* tetragonal KLi2AsS4 in I-42m: DD-RSH-CAM calculated bandgap energy 4.01 eV
* indium antimonide-I, under uniaxial strain of -2% in the [110] direction: PET-OMAD-S+D3(BJ) (machine-learned potential) strain energy 2.540 meV per atom, axial stress under uniaxial loading (tensile positive) -1.215 GPa
* rhombohedral B4N2PAs in R3m, -1.5% strain along the [0001] axis, no transverse cell relaxation: HSE calculated direct gap E_g,dir 1.696 eV, strain energy 3.994 meV per atom, axial stress under uniaxial loading (tensile positive) -9.498 GPa
* monoclinic Mg3Zn2O5 in C2/m, (010) in-plane biaxial strain of +1.5%: r2SCAN+D3(BJ) calculated bandgap energy 3.20 eV